DFT results

Ba3Sc2HfO9 (P-3m1, no. 164)
functional: DFT (PBEsol)
V/N: 14.3 A^3/atom